r2SCAN+rVV10 predicts that AgCdBr3 (P2_1/m) has an electron m* at 11° relative to the a axis of 0.25 m_0, an electron m* (∥ b) of 0.26 m_0 and an effective electron mass at 11° to the ab-plane normal of 0.27 m_0.

DFT-r2SCAN gives Ba3CdGe2O8 (P-3m1) an energy separation between the two highest valence bands of 0.00 eV.

DFT-r2SCAN predicts that Sc4CSe2S (P2/m) has a volume-specific absorption cross-section σ_abs/V of a small sphere in H₂O (400–700 nm) of 14 μm²/μm³ and a volume-specific absorption cross-section σ_abs/V of a small sphere in H₂O (700–1350 nm) of 13 μm²/μm³.

DFT-r2SCAN predicts that AlSb2O6 (P321) has an interband contribution to ε_2 at 3 eV of 0.89 and an interband contribution to ε_2 at 5 eV of 2.7.

DFT-r2SCAN predicts that BaMg6Tl2 (P4/mmm) has a CIE L* of 87, a colour parameter a* of 4, a CIE b* of -2 and a chroma C* of 4.

DFT-r2SCAN gives Sr2MgCu2Zn (Ibam) a bare plasma frequency ω_pl of 4.19 eV, an RMS Fermi velocity of 5.60 ×10⁵ m/s, a product of electrical resistivity ρ and carrier mean free path λ of 17.3 ×10⁻¹⁶ Ω m², a plasma frequency along the direction where it is lowest of 2.69 eV, an ω_p,max of 5.09 eV and a ρλ product along the best axis of 12.1 ×10⁻¹⁶ Ω m².

r2SCAN+rVV10 predicts that Sr3AsN (C2/m) has an effective mass of holes at 8° to the ab-plane normal of 0.16 m_0, a hole effective mass at 8° from the a axis of 0.58 m_0 and a m_h* (∥ b) of 0.77 m_0.

r2SCAN+rVV10 predicts that CaAgBi (P6_3mc) has a K_0 of 52 GPa.

r2SCAN+rVV10 shifted to the HSE06 gap predicts that Sr2NBr (strontium nitride bromide) (P6_3/mmc) has an ordinary-ray index of refraction at a wavelength of 589 nm of 2.21 and a refractive index for 589 nm light polarised parallel to the c-axis of 2.23.

DFT-r2SCAN predicts that La2Ag7Al3 (P2/m) has a volume-specific absorption cross-section σ_abs/V of a small sphere in H₂O (400–700 nm) of 26 μm²/μm³ and a volume-specific absorption cross-section σ_abs/V of a small sphere in H₂O (700–1350 nm) of 5.7 μm²/μm³.

DFT-r2SCAN predicts that Eu5Si3 (I4/mcm) has an enthalpy of formation of -0.6 eV atom⁻¹.

r2SCAN+U predicts that YCrSeO6 (P-31c) has an effective mass of electrons of 1.80 m_0.